DFT results

According to PBEsol, Sn1 Ti1 (space group P6₃/mmc) (remark: without LO-TO splitting) has a top optical phonon of 273 cm-1.
At the rVV10 level, LiHgCl3 (space group C2/m) shows a hole mass (harmonic mean over directions) of 1.519 m_e.
According to HSE06, Ge1 Ti2 (space group I4/mcm) has a volume of 16.0 Å³/atom.
According to PBEsol, Ga2 La1 Ni1 Rh1 (space group I4̄m2) (using the SrRhNiGa₂ cell parameters) has a density of states within about 0.2 eV of the Fermi level of 0.632 states/eV per atom, a Drude plasma energy (mean over directions) of 4.402 eV, a Drude plasma energy (in the basal plane) of 3.439 eV, a Drude plasma energy (along c) of 5.871 eV, a resistivity times mean free path, ρλ (mean over directions) of 12.60 10⁻¹⁶ Ω m² and a resistivity times mean free path, ρλ (in the basal plane) of 18.38 10⁻¹⁶ Ω m².
At the HSE06 level, ordered Sn₀.₂₅Ge₀.₇₅ (space group R3m) shows a density of states within about 0.2 eV of the Fermi level of 0.019 states/eV per atom.
According to HSE06, α′-Ga₂S₃ (space group Cc) (-1.2% (001) biaxial strain) has a theoretical band gap of 2.96 eV. In experiments on unstrained Ga2S3 (Cc), the band gap is 3.2 eV.
At the QSGW level, ZnHfN2 (space group P3m1) (at 5 GPa) shows a theoretical band gap of 3.74 eV.
According to HSE06, FeSeS (space group Pmn21) (+0.75% shear strain between [010] and [001]) has a theoretical band gap of 1.82 eV.